Task: estimate the optB88-vdW//r2SCAN+rVV10 result for an inhibitor layer of (dimethylamino)trimethylsilane (bound by SiMe3(NMe2) → SiC3H9* + C2H6N*, opening a bond of the surface) on dehydrated a-SiO2 (1.4 free OH nm⁻², strained and exposed Si) (1.45 nm² periodic slab model) (remark: r2SCAN+rVV10 missed its lab check on layers' densities and losses; one more molecule would fit; one patch of a glass that a learned potential made; the slab has a lower form).
Answer: θ_sat, until sites run out or further molecules gain over 1.0 eV less than the first 0.7 molecules per nm²